First-principles data

Calculations on SrInI₃ (space group Cmcm) with HSE06 yield a computed band gap of 3.50 eV.
With r²SCAN+rVV10, we obtain for GaSnS3 (space group P-31m) an E_f of -0.40 eV per atom.
With r2SCAN, we obtain for Ce₂NBr (space group R3̄m) a cell volume per atom of 22.2 Å³ per atom.
With r2SCAN, we obtain for Cu₃In₂GaSe₆ (space group C2) an E_f of -0.56 eV per atom.
With HSE06, we obtain for Ga₁₁O₁₅N (space group P1) a computed Eg (with SOC) of 3.49 eV, a ρ of 6.07 g cm⁻³ and an E_hull (compound itself excluded from the hull) of 46 meV per atom.
Calculations on TmAgMo₂O₈ (space group P4/nnc) (NM calculation) with r2SCAN yield a ρ of 6.46 g cm⁻³.
Calculations on LaGeBi(1 5 1) surface (space group Cmcm) with r2SCAN yield a work function Φ of 4.00 eV.
With r²SCANh, we obtain for Ba7RhTa16O48 (space group C2/m) a ρ of 7.20 g cm⁻³.
With r2SCAN, we obtain for Cu₃TiSe₄ (space group P4̄3m) a magnetization M of 0.00 Bohr magnetons per atom.
Calculations on Zn₄TeSe₃ (space group I4̄2m) (elements: metals) with r²SCAN+rVV10 yield a lowest energy change on exchanging the positions of two dissimilar atoms of 5.24 eV.
Calculations on Hf₅Al₂C₃ (space group R3̄m) (temperature: 1600) with PET-MAD, by classical dynamics at 300 K yield a linear thermal expansion coefficient at room temperature from molecular dynamics with a universal interatomic potential of 8.8 ppm/K.
When CsDyCdSe3 (Cmcm) is measured, the band gap is 2.51 eV (single crystal, (001) face) and the band gap is 2.57 eV (single crystal, (010) face). Calculations on CsDyCdSe₃ (space group Cmcm) with HSE06 (remark: 4f levels left out) yield a computed smallest direct band-gap energy Eg,dir of 3.12 eV and a computed Eg (with SOC) of 2.99 eV.